Crystal	Symmetry	Case	Functional	Remark	Result
pristine W(110)	-	band of the symmetric Si-C stretch of CH3 bonded to Si and W (one mode per cell) at the reacting site after the step SiMe3(NMe2) → SiMe3* + NMe2*, 1.1 nm² surface cell	DFT (PBEsol)	such values missed their lab check in r2SCAN+rVV10; the product may have lower forms	wave number (harmonic) 588 cm⁻¹
InGaZnO4 (amorphous)	-	O atom (bonded to 1 In, 1 Ga and 2 Zn; 3.46 Å from the defect) at an O vacancy with one H 4.2 Å away (charge -1; as H on metal; the missing O was bonded to 2 In, 1 Ga and 1 Zn; the metals nearest to the vacant site are In at 1.6 Å, In at 2.0 Å, Zn at 2.2 Å, Ga at 3.3 Å and Ga at 3.4 Å)	r2SCAN meta-GGA	such values missed their lab check; a learned potential made the glass; metals trap two of the electrons, and in HSE06 such forms are almost never as stable as charge +1	¹⁷O QCC (C_Q) -3.91 MHz; electric field gradient asymmetry parameter 0.71
baddeleyite-type HfO2	-	Ta_Hf-S_O, energetically preferred configuration in each charge state	DD-r2SCAN	not checked against measurements	trace of the relaxation volume tensor for q = -1, E_F at the VBM 4.9 Å³; relaxation volume in charge state -1 with the Fermi level at the conduction band minimum 3.7 Å³
a free-standing (100) film of 4 cation layers cut from polar orthorhombic (Pca21) Hf0.5Zr0.5O2	-	polar axis c, Hf and Zr in alternate planes, with 2 H2O taken up on each face per 26 Å² cell	LDA on r2SCAN+rVV10 geometries	not checked against measurements; sensitive to the arrangement of H	vacuum level offset ΔE_vac (positive polar face minus negative polar face) -0.24 eV
a-Ta2O5 (4.7 OH/nm²)	-	etch step *Ta + *OH + HF(g) + HF(g) → *Ta-F + HF(g) + H2O(g) (HF turning OH into H2O, with a second HF as the proton's relay), at a site with one Ta that starts bonded to O at 1.88, O at 1.89, O at 1.90, O at 1.91 and O at 2.05 Å, 1.27 nm² cell	transition-state theory on RPBE//r2SCAN+rVV10	not checked against measurements; a barrierless path may exist; a higher saddle may lie on the way; a lower path may exist; one patch of a glass that a learned potential made; the surface is metastable, as it has a lower form	log10 k (k in s⁻¹, reaction from the adsorbed state, 25 °C) 2.9; log10 k (k in s⁻¹, reaction from the adsorbed state, 250 °C) 7.3; log10 k (k in s⁻¹, reaction from the adsorbed state, 600 °C) 9.6
the aqueous equilibrium [Pt(C3H4N2)(H2O)3]²⁺ + C3H4N2 ⇌ [Pt(C3H4N2)2(H2O)2]²⁺ + H2O	-	ligand, in any protonation state: imidazole	PBE0-D3(BJ)/SMD//B3LYP-D4 with no outer waters	the same calculation in ωB97M-V/SMD missed its lab check; the method's mean absolute error on like measurements is 10.0 log units	binding constant expressed as log10 K at 25 °C 16.4
interstitial O near the interface of amorphous HfO2 on amorphous InGa3Zn2O8	-	4.1 Å into the amorphous HfO2 from interface 2, bonded to 2 Hf + 1 O at charge 0, bonded to 5 Hf at charge -2	r2SCAN meta-GGA	one site in one model; not converged with the cell's size; its depth differs with its charge; the same calculation in HSE06 missed its lab check	ε(0/-2) − E_VBM, a-InGa3Zn2O8 0.78 eV
GaAs (F-43m) with P on 1.56% of the As sites (3.4×10²⁰ cm⁻³)	-	periodic array of neutral dopants, at the undoped r2SCAN lattice, no spin-orbit coupling	r2SCAN meta-GGA	not checked against measurements	host-band free-carrier density normalised to the dopant density 0.00
monoclinic ZrO2	P2_1/c	Si_Zr-Ge_Zr, energetically preferred configuration in each charge state	r2SCAN meta-GGA	not checked against measurements	relaxation volume of the defect with charge 0 -0.7 Å³; slope of the defect formation energy versus biaxial strain in the (001) plane (tensile positive) for charge state 0 228 meV/%; strain coefficient of the formation energy for uniaxial stress along [100], tension positive, charge state q = 0 -23 meV/%
Si(100)-2×1 surface saturated with H–Si–Si–OH dimers, all oriented the same way within a row	-	surface Si atom (bonded to H and 2 Si, and to C of the adsorbate; 1.4 Å below the adsorbate-free surface's top heavy atom) beside reacted NiCp2 (inserted into a surface Si-Si bond), at a coverage of 0.85/nm²	HSE06 ΔSCF on r2SCAN+rVV10 geometries	its lab check passed, but had no case like this; the surface is metastable, as it has a lower form; other products may be lower	binding energy E_b of the silicon 2p3/2 level with respect to the vacuum level of the surface without adsorbates (calibrated to one measured line) 104.01 eV; E_B(Si 2p3/2) − E_B(substrate Si 2p3/2) 0.33 eV
gas-phase protolysis Ru(acac)2(CO)2 + N2H4 → Ru(NH2NH)(acac)(CO)2 + Hacac	-	Hacac: acetylacetone (enol), acac: acetylacetonate	ωB97X-D3(BJ)	-	activation entropy ΔS‡ at 298 K and 1 bar for the singlet pathway from isolated reactants -175.4 J/(mol K); ΔE_ZPE (singlet TS minus separated reactants) 1.8 kJ mol⁻¹
elementary step TaI5* → TaI4* + I* on the Si termination of TaSi2(10-12) at 13.8 nm⁻² H precoverage	-	supercell area of 1.53 nm²	rev-vdW-DF2	this method missed its lab check on clean surfaces' barriers; the surface itself rearranges; the layer rearranges into a higher form than its reference, and a lower one may exist	E_TS − E_IS, with the adsorbed reactant as initial state 0.88 eV; E_TS relative to the gas-phase reactant -0.41 eV
SiH3N(CH3)2 on Si-terminated tetragonal WSi2(112) with 18.5 preadsorbed W atoms per nm²	-	supercell area of 1.24 nm²	RPBE//rev-vdW-DF2	the same calculation in rev-vdW-DF2 missed its lab check on clean surfaces; a pose with a barely broken bond is lower; an adsorbed state may be short-lived; it may split as it lands; the layer is metastable; it binds differently on the clean surface	E_ads − E_ads(clean surface), positive if weaker -2.45 eV
amorphous In-Ga-Zn-O (In:Ga:Zn = 2:3:1)	-	O atom (bonded to 3 In and 1 Ga; 2.59 Å from the defect) at interstitial H (charge -1; as H on metal; nearest metals Ga at 1.9 Å, Ga at 2.0 Å, In at 2.0 Å, Zn at 2.6 Å and In at 3.3 Å)	r2SCAN meta-GGA	not checked against measurements; a learned potential made the glass; usually not the lowest form at this charge; without the cell's charged background, about 0.2 eV higher per unit of positive charge; with the core hole its sign may differ	ΔE_B(O 1s, initial state) with respect to the pristine-film O average -0.13 eV; initial-state ΔBE(O 1s) vs. the same atom without the defect -0.03 eV
C	Fd-3m	Pd_C defect, total magnetization (μB): 3 for q = -1, 2 for q = -2	HISS	-	generalised configuration coordinate offset ΔQ between the -1 and -2 charge states 1.07 amu^½ Å; largest single-atom relaxation between charge states -1 and -2 0.10 Å
the aqueous cleavage of the Si-H bond of Si(OH)3-H by OH⁻ with N(CH3)4⁺	-	3 further explicit waters, etchant at 1 mol/L, its parts already together, associative path	ωB97M-V/C-PCM//B3LYP-D4	this method missed its lab check; the change with temperature is unreliable; B3LYP-D4 and ωB97M-V disagree, so the saddle may be misplaced	base-10 logarithm of the per-bond Eyring rate in s⁻¹ at 80 °C and a pre-associated etchant concentration of 1 mol L⁻¹ 5.2